{"formula": "PtPd5", "sg": "P-62m, No. 189", "case": "constrained to the Pd5Ni lattice", "xc": "MACE-MPA-0 (machine-learned potential)", "G_Hill [GPa]": 57.66, "E_Hill [GPa]": 158.1, "second-order elastic constant C11 [GPa]": 279.9, "second-order elastic constant C12 [GPa]": 183.7, "second-order elastic constant C13 [GPa]": 141.5, "second-order elastic constant C33 [GPa]": 347.9}
{"formula": "SnFeNa2S4", "sg": "Fmm2, No. 42", "xc": "PET-OMat-S (machine-learned potential)", "G_Hill [GPa]": 8.46, "E_Hill [GPa]": 23.58, "Γ-point frequency of the computational cell's topmost phonon branch [cm-1]": 303.4, "polycrystalline Poisson's ratio ν (Hill average)": 0.393, "longitudinal wave velocity of the polycrystalline aggregate [km/s]": 4.100, "aggregate shear-wave velocity V_S [km/s]": 1.721}
{"formula": "BiBaPO6", "sg": "P312, No. 149", "xc": "DFT-r2SCAN", "G_Hill [GPa]": 42.59, "E_Hill [GPa]": 112.4, "second-order elastic constant C11 [GPa]": 215.9, "second-order elastic constant C12 [GPa]": 114.2, "second-order elastic constant C13 [GPa]": 52.27}
{"formula": "Sc6S2OSe6", "sg": "Imm2, No. 44", "xc": "SevenNet-0 (machine-learned potential)", "G_Hill [GPa]": 8.31, "E_Hill [GPa]": 20.94, "polycrystalline Poisson's ratio ν (Hill average)": 0.259, "longitudinal wave velocity of the polycrystalline aggregate [km/s]": 3.018, "aggregate shear-wave velocity V_S [km/s]": 1.720, "Debye temperature Θ_D from the average sound velocity [K]": 178.4}
{"formula": "CeCs2I6", "sg": "Fm-3m, No. 225", "xc": "DFT-r2SCAN", "G_Hill [GPa]": 4.76, "E_Hill [GPa]": 12.19, "second-order elastic constant C11 [GPa]": 13.83, "second-order elastic constant C12 [GPa]": 7.05, "second-order elastic constant C44 [GPa]": 5.97}
{"formula": "RhYH6", "sg": "R-3m, No. 166", "xc": "DFT-PBEsol", "G_Hill [GPa]": 50.98, "E_Hill [GPa]": 127.2, "second-order elastic constant C11 [GPa]": 172.8, "second-order elastic constant C12 [GPa]": 47.06, "second-order elastic constant C13 [GPa]": 48.25}
{"formula": "SnNb2Ti", "sg": "P42/mmc, No. 131", "xc": "PET-OMat-S (machine-learned potential)", "remark": "doubtful: the cell is unstable against strain in DFT", "G_Hill [GPa]": 25.14, "E_Hill [GPa]": 71.05, "second-order elastic constant C11 [GPa]": 190.8, "second-order elastic constant C12 [GPa]": 134.8, "second-order elastic constant C13 [GPa]": 95.64, "second-order elastic constant C33 [GPa]": 194.6}
{"formula": "Pt2NiAgCo8", "sg": "P2/m", "xc": "MACE-MPA-0 (machine-learned potential)", "G_Hill [GPa]": 89.74, "E_Hill [GPa]": 234.0, "polycrystalline Poisson's ratio ν (Hill average)": 0.304, "longitudinal wave velocity of the polycrystalline aggregate [km/s]": 5.277, "aggregate shear-wave velocity V_S [km/s]": 2.802, "Debye temperature Θ_D from the average sound velocity [K]": 402.3}
{"formula": "triiron nitride", "sg": "P-6m2, No. 187", "xc": "MACE-MPA-0 (machine-learned potential)", "G_Hill [GPa]": 49.23, "E_Hill [GPa]": 132.0, "second-order elastic constant C11 [GPa]": 197.2, "second-order elastic constant C12 [GPa]": 107.0, "second-order elastic constant C13 [GPa]": 74.10, "second-order elastic constant C33 [GPa]": 364.2, "experiment": "Fe3N (ε, P6322): shear modulus = 78 GPa, Young's modulus = 203 GPa"}
{"formula": "PbHg2SeTe2", "sg": "P3m1", "xc": "SevenNet-0 (machine-learned potential)", "G_Hill [GPa]": 5.89, "E_Hill [GPa]": 16.61, "second-order elastic constant C11 [GPa]": 40.35, "second-order elastic constant C12 [GPa]": 25.40, "second-order elastic constant C13 [GPa]": 24.38, "second-order elastic constant C33 [GPa]": 44.89}
{"formula": "BiInAu2", "sg": "P4/mmm, No. 123", "xc": "PET-MAD-S 1.6 (machine-learned potential)", "G_Hill [GPa]": 11.54, "E_Hill [GPa]": 32.94, "second-order elastic constant C11 [GPa]": 91.79, "second-order elastic constant C12 [GPa]": 84.74, "second-order elastic constant C13 [GPa]": 46.10, "second-order elastic constant C33 [GPa]": 137.3}
{"formula": "BaSBr", "sg": "Immm, No. 71", "xc": "PET-OMAD-S (machine-learned potential)", "G_Hill [GPa]": 8.08, "E_Hill [GPa]": 21.75, "polycrystalline Poisson's ratio ν (Hill average)": 0.346, "longitudinal wave velocity of the polycrystalline aggregate [km/s]": 2.916, "aggregate shear-wave velocity V_S [km/s]": 1.413, "Debye temperature Θ_D from the average sound velocity [K]": 145.8}
{"formula": "PtPd2Ni6", "sg": "C2/m", "xc": "EAM (force field)", "G_Hill [GPa]": 55.47, "E_Hill [GPa]": 150.4, "polycrystalline Poisson's ratio ν (Hill average)": 0.355, "longitudinal wave velocity of the polycrystalline aggregate [km/s]": 4.626, "aggregate shear-wave velocity V_S [km/s]": 2.191, "Debye temperature Θ_D from the average sound velocity [K]": 319.4}
{"formula": "BeZn2Te2Se", "sg": "Cm", "xc": "PET-MAD-S 1.6 (machine-learned potential)", "G_Hill [GPa]": 30.01, "E_Hill [GPa]": 75.81, "polycrystalline Poisson's ratio ν (Hill average)": 0.263, "longitudinal wave velocity of the polycrystalline aggregate [km/s]": 4.186, "aggregate shear-wave velocity V_S [km/s]": 2.374, "Debye temperature Θ_D from the average sound velocity [K]": 270.1}
{"formula": "YLuC3N6", "sg": "Cm", "xc": "PET-OMAD-S (machine-learned potential)", "G_Hill [GPa]": 36.85, "E_Hill [GPa]": 98.47, "polycrystalline Poisson's ratio ν (Hill average)": 0.336, "longitudinal wave velocity of the polycrystalline aggregate [km/s]": 5.591, "aggregate shear-wave velocity V_S [km/s]": 2.778, "Debye temperature Θ_D from the average sound velocity [K]": 403.9}
{"formula": "Pb2CaSrSe4", "sg": "Imma, No. 74", "xc": "MACE-MPA-0 (machine-learned potential)", "G_Hill [GPa]": 25.17, "E_Hill [GPa]": 63.10, "polycrystalline Poisson's ratio ν (Hill average)": 0.253, "longitudinal wave velocity of the polycrystalline aggregate [km/s]": 3.570, "aggregate shear-wave velocity V_S [km/s]": 2.053, "Debye temperature Θ_D from the average sound velocity [K]": 218.9}
{"formula": "GaMnSr", "sg": "P4/nmm, No. 129", "xc": "SevenNet-0 (machine-learned potential)", "G_Hill [GPa]": 11.90, "E_Hill [GPa]": 31.63, "second-order elastic constant C11 [GPa]": 49.11, "second-order elastic constant C12 [GPa]": 12.97, "second-order elastic constant C13 [GPa]": 27.50, "second-order elastic constant C33 [GPa]": 47.25}
{"formula": "Ti3Ni2Ga3", "sg": "P-62m", "xc": "MACE-MPA-0 (machine-learned potential)", "G_Hill [GPa]": 58.77, "E_Hill [GPa]": 153.7, "second-order elastic constant C11 [GPa]": 216.6, "second-order elastic constant C12 [GPa]": 98.80, "second-order elastic constant C13 [GPa]": 104.5, "second-order elastic constant C33 [GPa]": 159.6}
{"formula": "NaSbSe2", "sg": "C2/c", "xc": "MACE-MPA-0 (machine-learned potential)", "G_Hill [GPa]": 12.46, "E_Hill [GPa]": 30.72, "polycrystalline Poisson's ratio ν (Hill average)": 0.233, "longitudinal wave velocity of the polycrystalline aggregate [km/s]": 2.820, "aggregate shear-wave velocity V_S [km/s]": 1.664, "Debye temperature Θ_D from the average sound velocity [K]": 180.9}
{"formula": "L10 AuFe", "xc": "EAM (force field)", "G_Hill [GPa]": 46.35, "E_Hill [GPa]": 126.7, "second-order elastic constant C11 [GPa]": 245.4, "second-order elastic constant C12 [GPa]": 107.8, "second-order elastic constant C13 [GPa]": 138.7, "second-order elastic constant C33 [GPa]": 174.1}
{"formula": "MnCuBaTe3", "sg": "P21/m, No. 11", "xc": "SevenNet-0 (machine-learned potential)", "G_Hill [GPa]": 8.71, "E_Hill [GPa]": 23.77, "polycrystalline Poisson's ratio ν (Hill average)": 0.365, "longitudinal wave velocity of the polycrystalline aggregate [km/s]": 2.624, "aggregate shear-wave velocity V_S [km/s]": 1.211, "Debye temperature Θ_D from the average sound velocity [K]": 131.1}
{"formula": "Al4InP4Sb", "sg": "R3m, No. 160", "xc": "PET-OMAD-S (machine-learned potential)", "G_Hill [GPa]": 18.39, "E_Hill [GPa]": 50.78, "second-order elastic constant C11 [GPa]": 110.6, "second-order elastic constant C12 [GPa]": 56.99, "second-order elastic constant C13 [GPa]": 41.52, "second-order elastic constant C33 [GPa]": 135.3}
{"formula": "Ag6Au2V", "sg": "C2/m, No. 12", "xc": "MACE-MPA-0 (machine-learned potential)", "remark": "not the ground state", "G_Hill [GPa]": 27.74, "E_Hill [GPa]": 75.49, "polycrystalline Poisson's ratio ν (Hill average)": 0.361, "longitudinal wave velocity of the polycrystalline aggregate [km/s]": 3.346, "aggregate shear-wave velocity V_S [km/s]": 1.562, "Debye temperature Θ_D from the average sound velocity [K]": 200.8}
{"formula": "Sc4PTe4", "sg": "I4/m, No. 87", "xc": "PET-OMat-S (machine-learned potential)", "G_Hill [GPa]": 32.27, "E_Hill [GPa]": 79.22, "second-order elastic constant C11 [GPa]": 99.38, "second-order elastic constant C12 [GPa]": 18.58, "second-order elastic constant C13 [GPa]": 19.34, "second-order elastic constant C33 [GPa]": 124.7}
{"formula": "Ga4PAsSb2", "sg": "Cm, No. 8", "xc": "PET-OMat-S (machine-learned potential)", "G_Hill [GPa]": 31.91, "E_Hill [GPa]": 79.65, "polycrystalline Poisson's ratio ν (Hill average)": 0.248, "empirically predicted hardness H_V [GPa]": 4.819, "longitudinal wave velocity of the polycrystalline aggregate [km/s]": 4.367, "aggregate shear-wave velocity V_S [km/s]": 2.529}
{"formula": "Zn2AlSbO6", "sg": "R3, No. 146", "case": "constrained to the ScZn2SbO6 lattice", "xc": "MACE-MPA-0 (machine-learned potential)", "G_Hill [GPa]": 55.24, "E_Hill [GPa]": 143.2, "second-order elastic constant C11 [GPa]": 235.8, "second-order elastic constant C12 [GPa]": 95.79, "second-order elastic constant C13 [GPa]": 46.25, "second-order elastic constant C33 [GPa]": 215.1}
{"formula": "TiAlAgSe4", "sg": "I-4, No. 82", "xc": "PET-OMAD-S (machine-learned potential)", "G_Hill [GPa]": 11.53, "E_Hill [GPa]": 30.26, "second-order elastic constant C11 [GPa]": 36.13, "second-order elastic constant C12 [GPa]": 14.86, "second-order elastic constant C13 [GPa]": 25.83, "second-order elastic constant C33 [GPa]": 48.42}
{"formula": "MgRuBa2N", "sg": "P4/mmm, No. 123", "xc": "SevenNet-0 (machine-learned potential)", "G_Hill [GPa]": 16.23, "E_Hill [GPa]": 43.43, "second-order elastic constant C11 [GPa]": 55.97, "second-order elastic constant C12 [GPa]": 17.37, "second-order elastic constant C13 [GPa]": 34.86, "second-order elastic constant C33 [GPa]": 187.3}
{"formula": "Ge7Si", "sg": "P-43m, No. 215", "xc": "DFT (LDA)", "G_Hill [GPa]": 56.97, "E_Hill [GPa]": 136.8, "second-order elastic constant C11 [GPa]": 133.2, "second-order elastic constant C12 [GPa]": 47.65, "second-order elastic constant C44 [GPa]": 69.02, "polycrystalline Poisson's ratio ν (Hill average)": 0.201}
{"formula": "Sc4PdPtAl2", "sg": "Pmm2", "xc": "PET-OMat-S (machine-learned potential)", "G_Hill [GPa]": 28.23, "E_Hill [GPa]": 76.30, "polycrystalline Poisson's ratio ν (Hill average)": 0.352, "longitudinal wave velocity of the polycrystalline aggregate [km/s]": 4.668, "aggregate shear-wave velocity V_S [km/s]": 2.233, "Debye temperature Θ_D from the average sound velocity [K]": 277.1}
{"formula": "C8H5ClAs4", "sg": "P-1", "xc": "PET-OMat-S+D3(BJ) (machine-learned potential)", "remark": "doubtful: it relaxed to a cell whose proportions differ from the given one's by over 8%", "G_Hill [GPa]": 6.85, "E_Hill [GPa]": 17.51, "polycrystalline Poisson's ratio ν (Hill average)": 0.278}
{"formula": "NiCo2Zr3Si3", "sg": "P3m1, No. 156", "xc": "MACE-MPA-0 (machine-learned potential)", "G_Hill [GPa]": 34.60, "E_Hill [GPa]": 95.57, "second-order elastic constant C11 [GPa]": 191.1, "second-order elastic constant C12 [GPa]": 110.5, "second-order elastic constant C13 [GPa]": 110.9, "second-order elastic constant C33 [GPa]": 163.1}